DFT results

RPBE//rev-vdW-DF2 run on the reaction SiF4* → SiF3* + F* on Ru/Si-terminated CsCl-type RuSi(110) precovered with 14.4 Si per nm², 0.97 nm² cell finished: activation energy from the adsorbed reactant = 1.38 eV, E_TS − E(gas-phase reactant) = 1.46 eV, TS energy shift, covered minus clean surface, gas-referenced = 0.06 eV
optB86b-vdW run on a bilayer of PtSSe (S-Pt-Se from the bottom) on ZrS2 sliding from AbC AcB to AbC BaC stacking, sites lettered from the bottom, anions in capitals, strained to a common lattice (remark: not checked against measurements; sensitive to the choice of valence shells) finished: interlayer binding energy in AbC AcB stacking = 22.10 meV/Å^2, ΔE_slide out of the AbC AcB stacking configuration = 19.97 meV per unit cell, interlayer sliding barrier per area (AbC AcB start) = 1.741 meV/Å^2, ΔE_slide out of the AbC BaC stacking configuration = 11.89 meV per unit cell, peak sliding shear stress from the AbC AcB stacking configuration = 378 MPa